Computed values

formula, space group, functional, result
monoclinic Rb3BiSc2Se6, "C2/m, No. 12", r2SCAN+rVV10 shifted to the HSE06 gap, "n(589 nm, E ⊥ ab) 2.52; refractive index n along [010] at λ = 589 nm 2.83; n (E ∥ a, λ = 589 nm) 2.84"
rhombohedral Ca3PtO6, "R-3, No. 148", DFT (r2SCAN), calculated insulating-spin bandgap 3.53 eV
orthorhombic MgHgS2, "Pna21, No. 33", r2SCAN shifted to the HSE06 gap, calculated onset–gap separation (E_onset − E_gap) 0.03 eV; optical absorption edge at 10 μm⁻¹ (direct transitions only) 3.30 eV; absorption coefficient at 589 nm from direct transitions 0.00 per μm; ideal solar cell efficiency for a 0.5 μm thick absorber with direct absorption only 14.4 %
monoclinic SrMg3Ge2, "C2/m, No. 12", DFT (r2SCAN), plasma energy ħω_p 2.56 eV; RMS Fermi velocity 4.56 ×10⁵ m/s; resistivity–mean free path product (ρλ) 37.1 ×10⁻¹⁶ Ω m²; lowest free-carrier plasma energy 1.22 eV; maximum Drude plasma frequency 3.12 eV; product of resistivity and electron mean free path along the most favourable axis 26.5 ×10⁻¹⁶ Ω m²
K2UAs2Se6, P-1, r2SCAN+rVV10, electron DOS mass mde 12 m₀; effective conduction band density of states (300 K) 1e+21 cm^-3; spacing of the two lowest conduction bands in the spin channel of the CBM 0.19 eV; valence-band hole effective mass 15 m₀; hole density-of-states effective mass 10 m₀; Nv at room temperature 8.4e+20 cm^-3
tetragonal RhIrIn4, "P4/mmm, No. 123", DFT (r2SCAN), real relative permittivity (n² − k²) at 633 nm -1.0; ε2 at 633 nm 6.1
rhombohedral Ca3NpO6, "R-3, No. 148", DFT (r2SCAN), energy above hull (E_hull) 0.0 meV/atom; cohesive energy 6.10 eV per atom; ρ 5.00 g/cm^3; E_form (SOC) -3.361 eV per atom
trigonal Rb3NaBe2H8, "P-3m1, No. 164", DFT (r2SCAN), NN Be–H separation 1.44 angstrom; NN Na–H separation 2.31 angstrom; NN Rb–H separation 2.83 angstrom